{"compound": "orthorhombic potassium tetrathioantimonate", "method": "RPBE", "highest phonon frequency as q → 0 including the nonanalytic term [cm^-1]": 367}
{"compound": "B1 rubidium fluoride", "method": "r2SCAN", "highest phonon frequency as q → 0 including the nonanalytic term [cm^-1]": 273, "longitudinal optical phonon frequency at the Γ point [cm^-1]": 273, "experimental value": "zone-centre LO phonon 286 cm⁻¹ (NaCl structure, 80 K, inelastic neutron scattering)"}
{"compound": "rock-salt indium(II) telluride", "method": "vdW-DF3-opt2", "remark": "the same as without the splitting, since it is a metal in vdW-DF3-opt2", "highest phonon frequency as q → 0 including the nonanalytic term [cm^-1]": 86.3}
{"compound": "lithium metagermanate", "space_group": "Cmc2_1, No. 36", "method": "PBE+D3", "highest phonon frequency as q → 0 including the nonanalytic term [cm^-1]": 871}
{"compound": "AlB2-type magnesium diboride", "space_group": "P6/mmm, No. 191", "method": "PBE0", "remark": "the same as without the splitting, since it is a metal in PBE0", "highest phonon frequency as q → 0 including the nonanalytic term [cm^-1]": 744}
{"compound": "wurtzite zinc monoxide", "space_group": "P6_3mc, No. 186", "method": "BLYP", "highest phonon frequency as q → 0 including the nonanalytic term [cm^-1]": 509, "experimental value": "zone-centre LO phonon 574 cm⁻¹ (wurtzite, A1, bulk, Raman)"}
{"compound": "211 MAX phase vanadium aluminium carbide", "method": "OFR2", "remark": "the same as without the splitting, since it is a metal in OFR2", "highest phonon frequency as q → 0 including the nonanalytic term [cm^-1]": 699}
{"compound": "zinc aluminate spinel", "method": "r²SCAN+rVV10", "highest phonon frequency as q → 0 including the nonanalytic term [cm^-1]": 836}
{"compound": "rock-salt YbS", "space_group": "Fm-3m", "method": "HSEsol", "highest phonon frequency as q → 0 including the nonanalytic term [cm^-1]": 270, "longitudinal optical phonon frequency at the Γ point [cm^-1]": 270, "experimental value": "zone-centre LO phonon 276 cm⁻¹ (77 K, IR)"}
{"compound": "chromium sesquioxide", "space_group": "R-3c, No. 167", "method": "r2SCAN", "remark": "with HSE06's ε∞", "highest phonon frequency as q → 0 including the nonanalytic term [cm^-1]": 747}
{"compound": "3R-LaCuO2", "method": "revPBE+D3", "highest phonon frequency as q → 0 including the nonanalytic term [cm^-1]": 678}
{"compound": "cobalt titanium trioxide", "space_group": "R-3, No. 148", "method": "LDA", "remark": "the same as without the splitting, since it is a metal in LDA", "highest phonon frequency as q → 0 including the nonanalytic term [cm^-1]": 617}
{"compound": "Nb2AlC MAX phase", "space_group": "P63/mmc", "method": "rVV10", "remark": "the same as without the splitting, since it is a metal in rVV10", "highest phonon frequency as q → 0 including the nonanalytic term [cm^-1]": 612}
{"compound": "rock-salt BaSe", "space_group": "Fm-3m", "method": "B3LYP", "highest phonon frequency as q → 0 including the nonanalytic term [cm^-1]": 167, "longitudinal optical phonon frequency at the Γ point [cm^-1]": 167, "experimental value": "zone-centre LO phonon 156 cm⁻¹"}
{"compound": "m-lanthanum orthovanadate", "method": "HSE06+D3", "highest phonon frequency as q → 0 including the nonanalytic term [cm^-1]": 984}
{"compound": "rock-salt cadmium monoxide", "method": "BLYP", "remark": "the same as without the splitting, since it is a metal in BLYP", "highest phonon frequency as q → 0 including the nonanalytic term [cm^-1]": 204, "experimental value": "zone-centre LO phonon 65.5 meV, or 528 cm⁻¹"}
{"compound": "diamond cubic Si", "space_group": "Fd-3m", "method": "PBEsol", "highest phonon frequency as q → 0 including the nonanalytic term [cm^-1]": 509, "experimental value": "zone-centre LO phonon 520 cm⁻¹ (single crystal, wafer substrate, Raman)"}
{"compound": "palmierite-type barium orthovanadate", "method": "BLYP", "highest phonon frequency as q → 0 including the nonanalytic term [cm^-1]": 888}
{"compound": "nine-layer rhombohedral barium ruthenium trioxide", "method": "r²SCAN+D3", "remark": "the same as without the splitting, since it is a metal in r²SCAN+D3", "highest phonon frequency as q → 0 including the nonanalytic term [cm^-1]": 643}
{"compound": "potassium metatantalate", "space_group": "Pm-3m, No. 221", "method": "HSE06+D3", "highest phonon frequency as q → 0 including the nonanalytic term [cm^-1]": 835}
{"compound": "T′-phase neodymium copper oxide", "method": "RPBE", "remark": "the same as without the splitting, since it is a metal in RPBE", "highest phonon frequency as q → 0 including the nonanalytic term [cm^-1]": 477}
{"compound": "rock-salt CrN", "space_group": "Fm-3m", "method": "BLYP", "remark": "the same as without the splitting, since it is a metal in BLYP", "highest phonon frequency as q → 0 including the nonanalytic term [cm^-1]": 503}
{"compound": "rock-salt CaS", "space_group": "Fm-3m", "method": "HSE06+D3", "highest phonon frequency as q → 0 including the nonanalytic term [cm^-1]": 367, "longitudinal optical phonon frequency at the Γ point [cm^-1]": 367, "experimental value": "zone-centre LO phonon 342 cm⁻¹"}
{"compound": "rubidium hexafluorozirconate", "space_group": "P-3m1, No. 164", "method": "r²SCAN+rVV10", "highest phonon frequency as q → 0 including the nonanalytic term [cm^-1]": 589}
{"compound": "magnesium ferrite", "space_group": "Imma, No. 74", "method": "r²SCAN+D3", "remark": "D3 may have made this false; with HSE06's ε∞", "highest phonon frequency as q → 0 including the nonanalytic term [cm^-1]": 751}
{"compound": "rock-salt CaO", "space_group": "Fm-3m", "method": "r2SCAN", "highest phonon frequency as q → 0 including the nonanalytic term [cm^-1]": 566, "longitudinal optical phonon frequency at the Γ point [cm^-1]": 566, "experimental value": "zone-centre LO phonon 570 cm⁻¹ (rocksalt)"}
{"compound": "Ta2AlC MAX phase", "space_group": "P63/mmc", "method": "r²SCAN-L", "remark": "the same as without the splitting, since it is a metal in r²SCAN-L", "highest phonon frequency as q → 0 including the nonanalytic term [cm^-1]": 650}
{"compound": "TiS3", "space_group": "P21/m", "method": "r²SCAN+D3", "highest phonon frequency as q → 0 including the nonanalytic term [cm^-1]": 573}
{"compound": "bismuth tellurium iodide", "space_group": "P3m1, No. 156", "method": "PBE0", "highest phonon frequency as q → 0 including the nonanalytic term [cm^-1]": 157}
{"compound": "rock-salt rubidium iodide", "method": "r²SCAN+rVV10", "highest phonon frequency as q → 0 including the nonanalytic term [cm^-1]": 107, "longitudinal optical phonon frequency at the Γ point [cm^-1]": 107, "experimental value": "zone-centre LO phonon 99 cm⁻¹ (NaCl structure, 298 K, IR reflectivity analysis)"}
{"compound": "orthorhombic YFO", "method": "HSE06+D3", "highest phonon frequency as q → 0 including the nonanalytic term [cm^-1]": 686}
{"compound": "pyrochlore Y2Ti2O7", "space_group": "Fd-3m", "method": "r²SCAN0", "highest phonon frequency as q → 0 including the nonanalytic term [cm^-1]": 821}